With r2SCAN meta-GGA, we obtain for Pt4AlGe3 in Pm a transverse speed of sound in a polycrystal of 2.283 km/s and an elastic Debye temperature of 301.1 K. With r2SCAN meta-GGA, we obtain for AgAlGeSeS3 in P1 a density of 3.947 g/cm³, a mean distance to the nearest neighbour of 2.303 Å, a lattice constant a of 5.637 Å, a lattice constant b of 5.750 Å, a lattice constant c of 6.337 Å and a mean distance from Se to its 3 nearest neighbours of 2.475 Å. Calculations on Cd4HgS3Te2 in R3m with DFT (PBEsol) yield an elastic constant C44 of 12.51 GPa, a Poisson's ratio (Hill average) of 0.364, a longitudinal speed of sound in a polycrystal of 3.457 km/s, a transverse speed of sound in a polycrystal of 1.597 km/s and an elastic Debye temperature of 175.7 K. Calculations on KNaNb2O6 in Pm with SevenNet-0 (machine-learned potential) (remark: doubtful) yield a volume of 13 Å³/atom.